Calculated properties

| crystal | space group | functional | result |
|---|---|---|---|
| BiAuF₈ | P1̄ | r2SCAN+D4 | formation energy -1.60 eV/atom |
| BaMg₂FeH₈ | P3̄m1 | r²SCAN | volume 10.2 Å³/atom |